formula & space group & case & method & remark & valence band maximum below the vacuum level [eV] \\
\hline
orthorhombic GeSiO4 & Cmmm, orthorhombic & (010)-oriented surface, thickness t = 12.3 Å & r²SCAN & - & 8.13 \\
GaVC2 & P63mc & (10-10) surface, 5.7 Å film & PBE & - & 5.25 \\
B1 sodium hydride & - & (110)-oriented surface, thickness t = 8.5 Å & PBE0@PBE & - & 5.15 \\
gamma-SnF2 & P41212 & (001) surface, 10.3 Å film & PBEsol & - & 5.45 \\
wurtzite aluminium phosphide & - & (11-20)-oriented surface, thickness t = 11.7 Å & LDA & - & 5.91 \\
2H-SiC & P63mc & (10-10) surface, 13.3 Å film, hydrogen-capped & LDA & - & 5.11 \\
Ruddlesden-Popper Ba2PbO4 & I4/mmm & (001) surface, 19.9 Å film & WC & - & 4.02 \\
Mo3S4Se2 & - & neutral S-on-Se antisite (site 2 of 2) in a sheet, 27-atom cell & RPBE & doubtful & 5.54 \\